DFT results

- ZrTaRu2 (P4/mmm): SCAN+rVV10 formation energy -0.6 eV per atom
- MgSnSeTe (P6₃mc, #186): rVV10 formation energy -0.6 eV per atom
- MgNbPt2 (P4/mmm): PET-OMat-S (machine-learned potential) formation energy -0.7 eV per atom
- Ag₂AuTi (I4/mmm, #139): rSCAN (remark: doubtful: it relaxed to a cell whose proportions differ from the given one's by over 8%) formation energy -0.1 eV per atom
- InGaSn2 (P4/mmm): optPBE-vdW formation energy 0.0 eV per atom
- Ca3Zn3BiAs2H3 (R3): DFT (r2SCAN) formation energy -0.7 eV per atom
- Al₃As₂Sb (Imm2, #44): DFT (r2SCAN) formation energy -0.5 eV per atom
- AgSc4Zr (P4/mmm): hybrid DFT (HSE06) (remark: doubtful: it includes the strain energy of another functional's geometry) formation energy -0.1 eV per atom
- VAu₃Se₄ (P4̄3m, #215): hybrid DFT (HSE06) formation energy -0.3 eV per atom
- AlZnCuTi (F4̄3m, #216): DFT-PBEsol formation energy -0.2 eV per atom
- B₄PBiSb₂ (R3m, #160): DFT (r2SCAN) formation energy 0.4 eV per atom
- Al₄PBiSb₂ (P4̄m2, #115): r2SCAN-L formation energy -0.3 eV per atom
- Cd5SeTe4 (R-3m): DFT (r2SCAN) formation energy -0.4 eV per atom
- CdSrAsI (R3̄m, #166): r2SCAN+D3(BJ) formation energy -1.3 eV per atom
- Cd₂Pd (I4/mcm, #140): DFT-PBEsol formation energy -0.3 eV per atom
- GaScCO (P6₃mc, #186): DFT (LDA) formation energy -1.5 eV per atom
- ε-Hf₃N₂: HSE06+D3(BJ) formation energy -1.7 eV per atom
- NbZrC (P3m1): optB88-vdW (remark: doubtful: it includes the strain energy of another functional's geometry) formation energy -0.6 eV per atom
- AlIn₂As₃ (Cm, #8): rev-vdW-DF2 formation energy -0.1 eV per atom
- RuNiZr₄ (I422, #97): mBEEF formation energy -0.4 eV per atom
- InCuSiSe₄ (I4̄, #82): PET-MAD-S 1.6 (machine-learned potential) formation energy -0.5 eV per atom
- AuKRbAs (P2₁/m, #11): r2SCAN+D3(BJ)-ATM formation energy -0.6 eV per atom
- V₂Ta₂CN₃ (Pm, #6): DFT-PBEsol formation energy -1.0 eV per atom
- LaMgNS (R3m, #160): DFT (r2SCAN) formation energy -1.6 eV per atom